hexagonal diamond elemental silicon by PET-MAD-S 1.6 (machine-learned potential) => single-crystal elastic constant C44 45.99 GPa